At the DFT-LDA level, the (10$\bar{1}$0) face of potassium chromium disulfide (KCrS$_2$) in #164 (film thickness 12.4 Å) shows a net magnetization of 0.75 μB per atom.
At the HISS level, PdCo$_3$ in #194 (remark: doubtful: the cells may be in different spin or electronic states, so their differences needn't come from the stated change) shows a net magnetization of 1.52 μB per atom.
According to DFT-LDA, the (101) surface of CaFe2Si2 in I4/mmm (10.8 Å film) has a net magnetization of 0.65 μB per atom.
At the DFT (PBEsol) level, the (1 0 0) face of TiCeGe in #139 (film thickness 6.0 Å) shows a net magnetization of 0.49 μB per atom.
At the PBEsol+SOC level, the (0 0 1) face of AlNi$_4$ in #74 (film thickness 5.9 Å) shows a net magnetization of 0.24 μB per atom.
At the TASK level, NiCuO$_2$ in #12 (remark: doubtful) shows a net magnetization of 0.25 μB per atom.
At the r2SCAN meta-GGA level, the (11-20) surface of Rh2Co3Ni in P3m1 (6.4 Å film) shows a net magnetization of 1.40 μB per atom.
At the r2SCAN meta-GGA level, V2Fe3Pt3 in C222 (remark: doubtful) shows a net magnetization of 0.69 μB per atom.
According to HSE06 hybrid DFT, the (1 0 0) face of NiPdFe$_2$ in #139 (film thickness 7.2 Å) (remark: doubtful: the cells may be in different spin or electronic states, so their differences needn't come from the stated change) has a net magnetization of 1.89 μB per atom.
According to DFT (PBEsol), NpOSe in #129 has a net magnetization of 1.00 μB per atom.
At the HSE06 hybrid DFT level, Fe$_3$MnNi$_4$ in #139 shows a net magnetization of 1.89 μB per atom.
According to r2SCAN meta-GGA, the (1 1 0) face of AlGa$_4$Co$_5$ in #123 (film thickness 4.0 Å) has a net magnetization of 0.68 μB per atom.